Computed values

transition-state theory on HSE06-D3(BJ)//r2SCAN+rVV10 gives the reaction GaCl3 → GaCl2* + Cl* at a full inhibitor layer of aniline (bound by aniline + OH* → C6H6N* + H2O; 4.5 per nm²) on amorphous Al2O3 with 7.2 OH per nm² (1.11 nm² cell, gas at 10 Pa) (remark: not checked against measurements; in the adsorbed product the ligand only bridges to the surface; one patch of a glass that a learned potential made; the product can fall back, so it assumes a further step that takes 1 s; the slab has a lower form; with estimated vibrations) a log10 of the net rate per site in s⁻¹, ignoring competing reactions (150 °C) of -14.1, a log10 of the net rate per site in s⁻¹, ignoring competing reactions (250 °C) of -14.0 and a log10 of the net rate per site in s⁻¹, ignoring competing reactions (350 °C) of -13.9.
transition-state theory on rev-vdW-DF2//r2SCAN+rVV10 predicts that H2O adsorbed on a full inhibitor layer of octylphosphonic acid (bound by OctPO3H2 + OH* → PC8H18O3* + H2O; 4.1 per nm²) on amorphous SiO2 with 4.1 OH per nm² (1.45 nm² cell) (remark: r2SCAN+rVV10 missed its lab check on layers' densities and losses; one patch of a glass that a learned potential made; the reference surface relaxed to a lower form; the slab has a lower form) has a Arrhenius activation energy of molecular desorption (250 °C) of 0.77 eV, a log10 of the rate constant of molecular desorption in s⁻¹ (150 °C) of 8.2, a log10 of the rate constant of molecular desorption in s⁻¹ (250 °C) of 10.0, a log10 of the rate constant of molecular desorption in s⁻¹ (350 °C) of 11.2 and a log10 of the rate constant of molecular desorption in s⁻¹ (450 °C) of 12.0.
r2SCAN+rVV10 predicts that the reaction HfCp(NMe2)3 → Hf(C5H5)(NMe2)2* + NMe2* (HfCp(NMe2)3 = (cyclopentadienyl)tris(dimethylamido)hafnium) at a full inhibitor layer of isopropanol (bound by iPrOH → C3H7O* + ½ H2; 3.4 per nm²), less one molecule per cell, on bare Cu(111) (1.48 nm² cell) (remark: the inhibitors move aside, over an unknown barrier) has a reacting Hf-N distance at the transition state of 3.61 Å and a reacting N-Cu distance at the transition state of 1.97 Å.
transition-state theory on r2SCAN+rVV10 gives the reaction Ru(EtCp)2 → C14H17Ru* + H* (by C-H scission, on the surface's metal atoms; Ru(EtCp)2 = bis(ethylcyclopentadienyl)ruthenium) at a full inhibitor layer of aniline (bound by aniline → C6H6N* + ½ H2; 3.5 per nm²), less one molecule per cell, on 0.50 ML O/W(110) in the (2×1) phase (3-fold hollow sites) (1.70 nm² slab cell, gas phase at 10 Pa) (remark: not checked against measurements; with estimated vibrations) a Arrhenius activation energy of the reaction from the adsorbed state (250 °C) of 1.17 eV, a log10 of the prefactor of the reaction from the adsorbed state in s⁻¹ (250 °C) of 13.5, a log10 of the rate constant of the reaction from the adsorbed state in s⁻¹ (250 °C) of 2.2, a log10 of the reverse rate constant in s⁻¹ (250 °C) of 2.3 and a log10 of the reaction probability per collision (250 °C) of -5.6.
transition-state theory on optB88-vdW//r2SCAN+rVV10 predicts that the reaction SiCl4 → SiCl3* + Cl* on bare Si(100), with buckled dimers (p(2×2)) (1.18 nm² cell, gas at 10 Pa) (remark: r2SCAN+rVV10 missed its lab check on sticking probabilities; a lower path may exist; the path was followed in a higher electronic state) has a Arrhenius activation energy of the reaction from the adsorbed state (250 °C) of 0.30 eV.
rev-vdW-DF2//r2SCAN+rVV10 predicts that the reaction N-H* + RuCp2 → N-Ru(C5H5)* + CpH (RuCp2 = bis(cyclopentadienyl)ruthenium) on NH/TiN(111) (1 ML, adsorbed at the next-layer N sites) (supercell area of 0.93 nm²) (remark: not checked against measurements; the gaseous product is hardly bound there) has a reaction energy (from the separated reactants to the adsorbed products) of 1.83 eV.
HSE06-D3(BJ)//r2SCAN+rVV10 predicts that the reaction O-H* + Ge2H6 → O-GeH3* + GeH4 on a-HfO₂ slab with 6.7 surface OH per nm² (supercell area of 1.19 nm²) (remark: r2SCAN+rVV10 missed its lab check on barriers; a higher saddle may lie on the way; an approximate top, which may be no true saddle; one patch of a glass that a learned potential made) has an activation barrier (from the adsorbed state) of 1.07 eV and a transition-state energy (relative to the separated reactants) of 0.24 eV.
r2SCAN+rVV10 gives the reaction Ru(tmm)(CO)3 → C7H5O3Ru* + H* (by C-H scission; Ru(tmm)(CO)3 = tricarbonyl(trimethylenemethane)ruthenium) at a full inhibitor layer of butanal (bound by butanal → C4H7O* + ½ H2; 6.1 per nm²), less one molecule per cell, on clean Co(0001) (supercell area of 1.47 nm²) (remark: not checked against measurements; the inhibitors move aside, over an unknown barrier; the reference layer relaxed to a lower form) a reaction energy (from the separated reactants to the adsorbed products) of 0.75 eV.
r2SCAN+rVV10 predicts that tricarbonyl(trimethylenemethane)ruthenium adsorbed on β-Si₃N₄(0001) slab with coverages of 6.0 nm⁻² for Si-H and 6.0 nm⁻² for NH (supercell area of 1.50 nm²) has a change in the cell's dipole moment on adsorption (positive if its positive end points outward) of 0.05 e Å, a zero-point correction to the adsorption energy of 0.01 eV and a harmonic entropy of adsorption (250 °C, 1 bar) of -172 J/(mol K).
transition-state theory on rev-vdW-DF2//r2SCAN+rVV10 gives the reaction HfCp2Me2 → Hf(C5H5)Me2* + C5H5* (HfCp2Me2 = bis(cyclopentadienyl)dimethylhafnium) at a full inhibitor layer of acetic acid (bound by AcOH → C2H3O2* + ½ H2; 7.6 per nm²), less one molecule per cell, on bare Ru(0001) (1.57 nm² cell, gas at 10 Pa) (remark: not checked against measurements; a surface atom is drawn up, over an unknown barrier; from a constrained structure, not a true saddle; its electronic state is in doubt; the final products' energy is unknown; with estimated vibrations) a log10 of the net rate per site in s⁻¹, ignoring competing reactions (150 °C) of -73.5, a log10 of the net rate per site in s⁻¹, ignoring competing reactions (250 °C) of -60.1 and a log10 of the net rate per site in s⁻¹, ignoring competing reactions (350 °C) of -51.0.
transition-state theory on HSE06-D3(BJ)//r2SCAN+rVV10 predicts that H2 adsorbed on AlN(0001), with NH2 on three in four of the top Al atoms and NH3 on the rest, carrying the product of N-H* + Ru(EtCp)(NC4H4) → N-Ru(EtCp)* + pyrrole (1.00 nm² cell) (remark: not checked against measurements; the polar slab has an unscreened field; the precursor's own reaction is doubtful) has a Arrhenius activation energy of molecular desorption (250 °C) of 0.00 eV, a log10 of the rate constant of molecular desorption in s⁻¹ (150 °C) of 12.5, a log10 of the rate constant of molecular desorption in s⁻¹ (250 °C) of 12.5, a log10 of the rate constant of molecular desorption in s⁻¹ (350 °C) of 12.5 and a log10 of the rate constant of molecular desorption in s⁻¹ (450 °C) of 12.5.
optB88-vdW//r2SCAN+rVV10 predicts that bis(ethylcyclopentadienyl)ruthenium adsorbed on a full inhibitor layer of (dimethylamino)trimethylsilane (bound by SiMe3(NMe2) + H* → SiC3H9* + C2H7N; 2.8 per nm²), less one molecule per cell, on wurtzite-structure (B4) CoO(0001) with 5.7 bridging OH per nm², standing in for the native oxide of cobalt (supercell area of 1.40 nm²) (remark: not checked against measurements; this method nearly closes the oxide's gap) has a molecular adsorption energy (negative if bound) of -1.18 eV.
transition-state theory on rev-vdW-DF2//r2SCAN+rVV10 predicts that the reaction Hf(NMe2)4 → C8H23HfN4* + H* (by C-H scission; Hf(NMe2)4 = tetrakis(dimethylamido)hafnium) at a full inhibitor layer of (dimethylamino)trimethylsilane (bound by SiMe3(NMe2) → SiC5H14N* + H*; 2.7 per nm²), less one molecule per cell, on CoSi₂(111) (bare, Si-Co-Si termination) (1.10 nm² slab cell, gas phase at 10 Pa) (remark: not checked against measurements; with estimated vibrations) has a Arrhenius activation energy of the reaction from the adsorbed state (250 °C) of 1.62 eV, a log10 of the rate constant of the reaction from the adsorbed state in s⁻¹ (250 °C) of -9.1, a log10 of the reverse rate constant in s⁻¹ (250 °C) of 5.7 and a log10 of the reaction probability per collision (250 °C) of -18.8.
rev-vdW-DF2//r2SCAN+rVV10 gives the reaction Mo(cht)(CO)3 → Mo(cht)(CO)2* + CO* (Mo(cht)(CO)3 = tricarbonyl(cycloheptatriene)molybdenum) at a full inhibitor layer of aniline (bound by aniline → C6H6N* + ½ H2; 2.6 per nm²) on clean Mo(110) (supercell area of 1.54 nm²) (remark: not checked against measurements) a reaction energy (from the separated reactants to the adsorbed products) of -0.16 eV.
HSE06-D3(BJ)//r2SCAN+rVV10 predicts that the reaction Zr(NMe2)4 → Zr(NMe2)4* (between the inhibitors; Zr(NMe2)4 = tetrakis(dimethylamido)zirconium) at a full inhibitor layer of butanethiol (bound by BuSH + OH* → C4H9S* + H2O; 3.0 per nm²), less one molecule per cell, on hydroxylated monoclinic ZrO₂ (1̄11) surface with a bridging OH density of 4.5 nm⁻² (supercell area of 1.33 nm²) (remark: not checked against measurements) has a reaction energy (from the separated reactants to the adsorbed products) of -2.02 eV.
r2SCAN+rVV10 predicts that bis(acetylacetonato)dicarbonylruthenium adsorbed on clean Pt(111) (supercell area of 1.67 nm²) (remark: the adsorbed molecule has a nearly broken bond) has a shortest distance from the molecule's C to the surface's Pt of 2.00 Å, a shortest distance from the molecule's Ru to the surface's Pt of 2.62 Å, a shortest distance from the molecule's O to the surface's Pt of 2.14 Å, an elongation of the molecule's most stretched Ru-O bond on adsorption of 115 % and a net Bader charge of the adsorbed molecule of 0.01 e.
HSE06-D3(BJ)//r2SCAN+rVV10 predicts that the reaction Mo(NtBu)2(NMe2)* + H2 → MoH(NtBu)(NHtBu)(NMe2)* on amorphous MoO3 with 4.1 OH per nm² (a model of molybdenum's native oxide), carrying the product of O-H* + Mo(NtBu)2(NMe2)2 → O-Mo(NtBu)2(NMe2)* + HNMe2 (supercell area of 1.46 nm²) (remark: not checked against measurements; one patch of a glass that a learned potential made) has a reaction energy (from the separated reactants to the adsorbed products) of -0.46 eV.
HSE06-D3(BJ)//r2SCAN+rVV10 predicts that MoCl5 adsorbed on a full inhibitor layer of butanethiol (bound by BuSH + OH* → C4H9S* + H2O; 5.8 per nm²), less one molecule per cell, on (0001) facet of hexagonal La₂O₃ bearing 10.0 hydroxyl (OH) groups per square nanometer (supercell area of 1.20 nm²) (remark: not checked against measurements; its electronic state is in doubt; the slab has a lower form; the surface has many forms, and lower ones may exist) has a molecular adsorption energy (negative if bound) of -0.77 eV.
optB88-vdW//r2SCAN+rVV10 predicts that the reaction MoO2Cl2 → MoOCl2* + O* at a full inhibitor layer of aniline (bound by aniline → C6H6N* + ½ H2; 3.9 per nm²) on distorted cubic TaN(100), bare (supercell area of 1.54 nm²) (remark: not checked against measurements; from a constrained structure, not a true saddle; its electronic state is in doubt; other bonds change too; the adsorbed precursor is ionized, so this holds only at about one per cell; the ideal slab's distortion is peculiar to this cell) has an activation barrier (from the adsorbed state) of 0.49 eV.